Simulation summary

Formula & Symmetry & Method & Remark & ΔHf [eV atom⁻¹] & experimental value \\
\hline
monoclinic CaGe4O9 & C2 & r2SCAN meta-GGA & - & -2.09 & - \\
monoclinic Pt5Se2S2 & Pc & r2SCAN meta-GGA & - & -0.40 & - \\
cubic BaSiF6 & Fm-3m & r²SCAN+D4+SOC & - & -3.77 & BaSiF6 (R-3m): formation enthalpy -2894 kJ/mol (298 K) \\
orthorhombic Si5GeC4 & Imm2 & MS2 & doubtful: it includes the strain energy of another functional's geometry & 0.03 & - \\